{"formula": "B20 iron monosilicide", "case": "Zn_Si, 1 in 16", "xc": "PBEsol+DMFT", "largest lasting moment of a d shell in the paramagnet [μB]": 0.599, "largest instantaneous moment of a d shell [μB]": 1.752}
{"formula": "CrITe2", "sg": "C2/m", "xc": "PBEsol+DMFT", "largest lasting moment of a d shell in the paramagnet [μB]": 3.479, "largest instantaneous moment of a d shell [μB]": 3.677}
{"formula": "Cr2MoN4Nb", "sg": "P3m1", "case": "C_N (next to 3 Cr and 3 Nb), 1 in 16", "xc": "PBEsol+DMFT", "largest lasting moment of a d shell in the paramagnet [μB]": 0.783, "largest instantaneous moment of a d shell [μB]": 2.062}
{"formula": "Co3HfZr2", "sg": "P-3m1", "case": "(10-10)-oriented surface, 7.7 Å film", "xc": "PBEsol+DMFT", "largest lasting moment of a d shell in the paramagnet [μB]": 0.406, "largest instantaneous moment of a d shell [μB]": 1.483, "mass enhancement of the quasiparticles": 1.324}
{"formula": "FeHf2Ir", "sg": "P4/mmm", "case": "Zn_Fe, 1 in 8", "xc": "PBEsol+DMFT", "largest lasting moment of a d shell in the paramagnet [μB]": 1.002, "largest instantaneous moment of a d shell [μB]": 1.907}
{"formula": "titanium disulphide (TiS2)", "sg": "R3m", "case": "nanosheet, 1 layer", "xc": "PBEsol+DMFT", "largest lasting moment of a d shell in the paramagnet [μB]": 0.028, "largest instantaneous moment of a d shell [μB]": 1.452}
{"formula": "L12 Pd3V", "xc": "PBEsol+DMFT", "remark": "not the ground state", "largest lasting moment of a d shell in the paramagnet [μB]": 1.731, "largest instantaneous moment of a d shell [μB]": 2.443}
{"formula": "NbTa4W", "sg": "P4/mmm", "case": "(110)-oriented surface, 4.6 Å film", "xc": "PBEsol+DMFT", "largest lasting moment of a d shell in the paramagnet [μB]": 0.123, "largest instantaneous moment of a d shell [μB]": 1.735, "mass enhancement of the quasiparticles": 1.019}